Formula & Symmetry & Case & Theory & Result \\
\hline
trigonal InGaAs$_2$(11$\bar{2}$0) slab & P3m1 & 4.1 Å film & PBEsol & mean NN distance 2.447 Å; slab thickness d between the centres of the outermost atoms 2.784 Å; minimum nearest-neighbour distance 2.399 Å \\
SnSi7 & P3m1 & - & PBEsol & lattice parameter a 3.913 Å; c 13.00 Å \\